TlCuTe2 (I-42d) by r²SCAN => E_f -0.18 eV atom⁻¹; vs lab value: TlCuTe2 (phase not stated): formation enthalpy -72.6 kJ/mol (298 K, EMF)
Ti2CO (C2/m) by r²SCAN => E_f -1.94 eV atom⁻¹
CoSn(BO3)2 (R-3, #148) by GGA-PBE => E_f -1.80 eV atom⁻¹
MoCrB4 (R3m, #160) by r²SCAN => E_f -0.38 eV atom⁻¹
Ni2BeSi (Imma, #74) by r²SCAN => E_f -0.48 eV atom⁻¹
CrO(SO4) (P-1, #2) by r²SCAN+U => E_f -1.69 eV atom⁻¹
Ra2NdBiO6 (R-3m, #166) by r²SCAN => E_f -2.41 eV atom⁻¹
TcNi6Ga (P4/mmm, #123) by r²SCAN => E_f -0.10 eV atom⁻¹
GdOCl (R-3m) by r²SCAN+rVV10 => E_f -3.42 eV atom⁻¹; vs lab value: GdOCl (tetragonal, P4/nmm): formation enthalpy -983.7 kJ/mol, or -3.398 eV/atom (298 K)
Pt2Au2S3 (I4_1/amd, #141) by r²SCAN+rVV10 => E_f -0.30 eV atom⁻¹
UPt2GaGe (Cmme, #67) by r²SCAN => E_f -0.79 eV atom⁻¹
TiFe2Ni (F-43m, #216) by r²SCAN => E_f -0.15 eV atom⁻¹
Li5TlO3 (R3m, #160) by r²SCANh => E_f -1.72 eV atom⁻¹
Li3Mn2GeP (P4mm, #99) by GGA-PBE => E_f -0.31 eV atom⁻¹
CN2S2Br2 (P2_1/m, #11) by r²SCAN+D4 => E_f 0.23 eV atom⁻¹
CaRhPdB2 (F222) by r²SCAN => E_f -0.51 eV atom⁻¹